solid Hf(C5H4Me)2Cl2, molecular crystal, space group Pnma, 4 formula units per primitive cell / r2SCAN+rVV10//rev-vdW-DF2 (remark: the same calculation in rev-vdW-DF2 missed its lab check on differences between like compounds) / E$_{sub}$ (no ZPE or thermal corrections): 126.7 kJ mol⁻¹ / enthalpy change on sublimation at 298 K: 121.5 kJ mol⁻¹
one Mg atom on defect-free freestanding single-layer 1T-PtSe$_{2}$, where the adatom comes to rest / r2SCAN+rVV10 (remark: this method missed its lab check) / vertical distance from the sheet midplane: 2.70 angstrom
Ga vacancy near the interface of amorphous SiO2 on amorphous InGaZnO4 (model 2), distance from interface 1 into the amorphous InGaZnO$_{4}$: 2.4 Å / HISS (remark: one site in one model; the defect moves or rebonds away from this site; includes a wider rearrangement of the stack; the same calculation in HSE06 missed its lab check) / (+1/-1) charge transition level above the a-InGaZnO$_{4}$ VBM: 2.34 eV / (-1/-3) charge transition level above the a-InGaZnO$_{4}$ VBM: 2.40 eV
pyrite-type PtP2 (Pa-3) / r2SCAN+rVV10//rev-vdW-DF2 (remark: on a k-mesh that can miss the band edges) / computed band gap: 1.29 eV
Cu (Fm$\bar{3}$m), N atom adsorption on the (100) surface, unreconstructed vicinal (9 $\bar{1}$ 1) surface, steps along [011], terrace width 11.4 Å, one N per 7.6 Å of step length, N at a step site, bound to 2 step-edge and 2 terrace Cu atoms / RPBE on rescaled PBEsol geometries (remark: not checked against measurements) / energy relative to the most stable terrace site: 0.05 eV
Al3Sc (Pm-3m), C trapped at a vacancy of Sc, C next to 4 Al and 1 Sc, including the vacancy's formation, C taken from diamond, removed Sc referred to the pure element / r2SCAN+rVV10 on rescaled r2SCAN geometries (remark: not checked against measurements; a site further from the vacancy may bind it more) / solution energy E$_{sol}$ excluding zero-point energy: 3.66 eV
BN (F-43m), C on N's site next to interstitial H, charge 0, atom: B with 1 C at 1.56 Å and 3 N at 1.56 to 1.57 Å, 1.6 Å from the defect / HSE06 ΔSCF on r2SCAN geometries (remark: such values missed their lab check, which had only other elements) / B 1s core-level shift relative to the perfect crystal: -0.94 eV
Si(100)-2×1:H, with a single H on every dimer atom, reaction MoCp2H2 → MoH(C5H5)2* + H* (opening one of the surface's Si-Si bonds; MoCp2H2 = bis(cyclopentadienyl)dihydridomolybdenum), 1.18 nm² periodic slab, gas held at 10 Pa / transition-state theory on rev-vdW-DF2//r2SCAN+rVV10 (remark: this method missed its lab check on sticking probabilities) / decadic logarithm of the rate coefficient in s⁻¹ for reaction out of the adsorbed state at 250 °C: -1.0
rhombohedral BaO$_{3}$Ti, argon interstitial / HSE06 (remark: the carriers may be the host's own; a lower state may be missing; a charge may not be stable; this method missed its lab check) / maximum stable charge state: 4 e
perovskite SrTiO3 with 1 La for Sr and 1 Al for Ti in 4 formula units, lowest arrangement found, (110) film clamped to the lattice of SrRuO3, space group P1, pseudocubic axes a ≤ b, single domain at 0 K and fixed strain / LDA (remark: the same calculation in r2SCAN+rVV10 missed its lab check; functionals disagree on how polar it is; for one orientation of the dopants; the cell is polar, so this may be a frozen ferroelectric's response; r2SCAN+rVV10 missed a lab check of how strain shifts anatase's soft mode; omits the quantum motion that keeps real SrTiO3 non-polar) / induced OOP polarization at 1 MV/cm (dielectrically softer sense): 11.32 μC/cm² / electrostatic energy density stored at 1 MV/cm in the dielectrically softer direction along the film normal: 4.68 J/cm³
(Y, W) co-doped anatase TiO$_{2}$ (2 Y_Ti + 1 W_Ti in 8 f.u.), stress-free P1 cell, most stable atomic arrangement found, axes from the ideal anatase lattice (a ≤ b), evaluated for a single domain at 0 K with strain clamped / r2SCAN+rVV10 with PBEsol's Born charges and ε∞ (remark: this method missed its lab check; the anatase cell is partly reconstructed; functionals disagree over twofold along one direction) / mean static relative permittivity: 28.7 / static dielectric constant along a: 31.1 / ε$_{b}$(0): 38.3 / total (ionic + electronic) dielectric constant in the c direction: 16.8
gas-phase dissociative electron attachment e⁻ + SiCl4(NHMe2) → SiCl3(NHMe2) + Cl⁻ / B2GP-PLYP-D3(BJ)//ωB97X-D3(BJ) (remark: not checked against measurements) / E$_{th}$ (thermochemical, 0 K): 0.64 eV
surface dissociation step CH$_{3}$C(C)CH$_{3}$* + * → CH$_{3}$C(C)CH$_{2}$* + H* on Al/Ni-terminated NiAl(110) / optB88-vdW//rev-vdW-DF2 (remark: the same calculation in rev-vdW-DF2 missed its lab check; the surface itself rearranges) / activation energy (E$_{a}$) relative to the adsorbed reactant state: 1.23 eV
H + Hg system (two neutral atoms in free space), head-on approach along the lowest potential curve found, at the stated c.m. energy / scalar-relativistic Hartree-Fock (remark: not checked against measurements) / minimum approach distance at an energy of 1 eV: 1.369 angstrom / minimum approach distance at an energy of 3 eV: 1.217 angstrom / minimum approach distance at an energy of 10 eV: 1.000 angstrom / minimum approach distance at an energy of 30 eV: 0.781 angstrom / minimum approach distance at an energy of 100 eV: 0.557 angstrom / minimum approach distance at an energy of 300 eV: 0.3815 angstrom
5-atom Ir cluster on the bare α-MoO$_{3}$(010) surface, lowest-lying isomer found, unreacted with the support / rev-vdW-DF2 (remark: the same calculation in r2SCAN+rVV10 missed its lab check; an atom lies within the surface; rests on an intact structure that is metastable against reacting with the surface) / detachment energy of one atom to an isolated adatom: 1.47 eV
gas-phase ligand exchange between WCl$_{6}$ and SiH$_{2}$Cl$_{2}$ to form WHCl$_{5}$ and SiHCl$_{3}$ / PW6B95-D3(BJ)//ωB97X-D3(BJ) (remark: not checked against measurements) / enthalpy of the singlet transition state relative to the separated reactants at 298 K: 82.7 kJ mol⁻¹
InAs (F-43m) with Sn on 3.12% of the In sites (5.6×10²⁰ cm⁻³), periodic array of neutral dopants, at the undoped r2SCAN+rVV10 lattice, no spin-orbit coupling / r²SCAN (remark: not checked against measurements) / electron–dopant scattering potential (rms matrix element × cell volume) for states 0.90 Å⁻¹ apart and 1.27 eV from the band edge: 150 eV Å³
amorphous InGaZnO$_{4}$, O atom (bonded to 2 In, 1 Ga and 1 Zn; 2.80 Å from the defect) at interstitial H (charge +1; as a hydroxyl; nearest metals Zn at 2.5 Å, Ga at 2.5 Å, In at 2.6 Å, Zn at 2.6 Å and In at 2.9 Å) / HSE06 on r2SCAN geometries (remark: such values missed their lab check; a learned potential made the glass; includes a lasting rearrangement of the glass) / ¹⁷O quadrupolar coupling constant C_Q: 1.92 MHz
an isolated pair of neutral Ti atoms, lowest electronic state found, head-on collision, by centre-of-mass energy / scalar-relativistic LDA (remark: not checked against measurements) / minimum approach distance at an energy of 1 eV: 1.431 angstrom / minimum approach distance at an energy of 3 eV: 1.386 angstrom / minimum approach distance at an energy of 10 eV: 1.281 angstrom / minimum approach distance at an energy of 30 eV: 1.123 angstrom / minimum approach distance at an energy of 100 eV: 0.900 angstrom / minimum approach distance at an energy of 300 eV: 0.692 angstrom
CsCl-type IrAl(110) / O (7.9 atoms/nm²) / CsCl-type IrAl(110) stack, from bottom to top, no twist between close-packed directions / PBEsol + Landauer transport (remark: the same calculation in r2SCAN missed its lab check on sharp joins of pure metals; an idealized interface; a lower structure may exist) / area-normalized resistance: 10.1 fΩ m² / average electron reflection coefficient: 76.5 % / area-normalised Landauer conductance, G/A: 0.07558 ×10¹⁵ S/m²
bare Si$_{0.75}$Ge$_{0.25}$(001)-2×1 surface, epitaxially strained to silicon (−1.0%), reaction PH3(g) → PH2* + H* (dissociative adsorption) at the two atoms of one dimer (bare Ge and bare Ge), A = 2.36 nm² per surface cell / transition-state theory on r2SCAN+rVV10 (remark: this method missed its lab check on barriers; one random arrangement of the alloy) / log10(rate/s⁻¹) per free site from the gas at 1 Torr, 400 °C: 3.4 / log10(rate/s⁻¹) per free site from the gas at 1 Torr, 600 °C: 3.2 / log10(rate/s⁻¹) per free site from the gas at 1 Torr, 800 °C: 3.1 / log10(rate/s⁻¹) per free site from the gas at 1 Torr, 1000 °C: 3.1
gas-phase EI fragmentation TiOCl$_{2}$ + e⁻ → [TiOCl]⁺ + Cl + 2e⁻ / r2SCAN-D4//ωB97X-D3(BJ) (remark: not checked against measurements) / E$_{th}$ (thermochemical, 0 K): 12.60 eV
[LaCl(H$_{2}$O)$_{7}$]²⁺(aq), geometry: square antiprism, spin state: singlet / B3LYP-D4/C-PCM with no outer waters / highest harmonic vibrational frequency: 3842 cm-1
clean CoSi$_{2}$(111) with the surface stacking sequence Si/Co/Si, N atom (bonded to N and O) of intact adsorbed N2O, surface concentration Γ = 0.91 nm⁻² / RPBE ΔSCF on r2SCAN+rVV10 geometries (remark: not checked against measurements; at best metastable, as a reacted form is lower) / core-level N 1s binding-energy shift (relative to N bonded to N and O in gaseous N2O, after adding the adsorbate-free surface's work function): -7.64 eV